harmonic transition-state theory on RPBE//rev-vdW-DF2 gives oxygen transfer from CH2C(O)CHC(CH2)O* to the Sc/Si-terminated ScSi(010) surface (c < a < b axis convention) to give CH2CCHC(CH2)O* and O* a base-10 logarithm of the forward reaction rate constant in s⁻¹ at 200 °C of -6.0, a base-10 logarithm of the forward reaction rate constant in s⁻¹ at 300 °C of -2.7 and a base-10 logarithm of the forward reaction rate constant in s⁻¹ at 400 °C of -0.4. harmonic transition-state theory on optB88-vdW//rev-vdW-DF2 gives MoO2I2(a) → MoOI2(a) + O(a) on the Mo(321) facet (remark: the same calculation in rev-vdW-DF2 missed its lab check on barriers; it probably has a faster way to split; further bonds break past the saddle) a base-10 logarithm of the forward reaction rate constant in s⁻¹ at 200 °C of 10.9, a base-10 logarithm of the forward reaction rate constant in s⁻¹ at 300 °C of 11.2, a base-10 logarithm of the forward reaction rate constant in s⁻¹ at 400 °C of 11.4 and a log10 of the fraction of gas-phase collisions with the surface that lead to reaction at 300 °C of 0.0. harmonic transition-state theory on RPBE//rev-vdW-DF2 predicts that the bond-breaking step that turns adsorbed CHNH2 into adsorbed CHNH plus hydrogen adatom on Al/Sc-terminated Al3Sc(111) has a base-10 logarithm of the forward reaction rate constant in s⁻¹ at 200 °C of 2.1, a base-10 logarithm of the forward reaction rate constant in s⁻¹ at 300 °C of 4.1, a base-10 logarithm of the forward reaction rate constant in s⁻¹ at 400 °C of 5.5 and a log10(k_rev/s⁻¹) at 300 °C, per site at unit coverages of 2.2. harmonic transition-state theory on rev-vdW-DF2 gives the elementary reaction Ta(NH2)Br* + H* → Ta(NH2)* + HBr* on ε-TaN(10-11) with N termination (remark: this method missed its lab check on barriers; probably too high; no saddle, and the path may rise further) a log10 of the forward rate constant in site⁻¹ s⁻¹ at 200 °C and unit coverages of -20.9, a log10 of the forward rate constant in site⁻¹ s⁻¹ at 300 °C and unit coverages of -14.6, a log10 of the forward rate constant in site⁻¹ s⁻¹ at 400 °C and unit coverages of -10.2 and a log10(k_rev/s⁻¹) at 300 °C, per site at unit coverages of 9.8.